Formula  Space group  System  Functional  Remark  Result
tetragonal CdZnGeSe4  I-4  -4.5% equibiaxial strain in (001), other strain components zero  r2SCAN  doubtful  hole effective mass (harmonic mean over directions) 0.519 m_e
211 MAX phase Ti2AlC  -  uniaxial [0001] strain of -1%  WC  -  average DOS within approximately ±0.2 eV of the Fermi level 0.340 states/eV per atom